{"compound": "tetragonal ordered Ga₀.₇₅Al₀.₂₅Sb", "space_group": "P-4m2, no. 115", "system": "Ga-site Cd (site 1 of 2), 1-in-12 replacement", "method": "r2SCAN+SOC", "substitutional energy [eV]": 0.63}
{"compound": "monoclinic ordered Ga₀.₇₅Al₀.₂₅As₀.₅Sb₀.₅", "space_group": "Pm, no. 6", "system": "Ga-site Pb (site 3 of 3), 1-in-12 replacement", "method": "hybrid DFT (HSE06)", "remark": "doubtful: it includes the strain energy of another functional's geometry", "substitutional energy [eV]": 1.88}
{"compound": "CoPtCu2", "space_group": "P4mm", "system": "Ir substituting for Pt, 1 in 8", "method": "DFT (LDA)", "remark": "doubtful: it includes the strain energy of another functional's geometry", "substitutional energy [eV]": 0.50}
{"compound": "hexagonal VCrIr₆", "space_group": "P-6m2, no. 187", "system": "Ir-site Fe (site 2 of 2), 1-in-18 replacement", "method": "PET-OMat-S (machine-learned potential)", "substitutional energy [eV]": 0.39}
{"compound": "monoclinic ScAl₂B₃N₆", "space_group": "Cm, no. 8", "system": "Al-site Zn (site 2 of 2), 1-in-6 replacement", "method": "r2SCAN+rVV10", "substitutional energy [eV]": 3.89}
{"compound": "Ti2NbAl3", "space_group": "Cmmm", "system": "Zn substituting for Al (next to 4 Al, 2 Nb and 6 Ti), 1 in 18", "method": "r2SCAN+SOC", "remark": "doubtful: it includes the strain energy of another functional's geometry", "substitutional energy [eV]": 0.49}
{"compound": "tetragonal Zr₄CuAs", "space_group": "P4/mcc, no. 124", "system": "Cu-site Au, 1-in-4 replacement", "method": "r2SCAN+SOC", "remark": "doubtful: it includes the strain energy of another functional's geometry", "substitutional energy [eV]": -1.15}
{"compound": "rhombohedral barium bismuthate", "system": "Bi-site Re (site 1 of 2), 1-in-6 replacement", "method": "DFT-PBEsol", "substitutional energy [eV]": -3.83}